Computed values

Re4MnC2 (space group P-3m1) was studied in r2SCAN, where its formation enthalpy equals 0.07 eV/atom. hexagonal CaY2PtAs3 (space group P63/mmc) was studied in r2SCAN, where its formation enthalpy equals -1.42 eV/atom.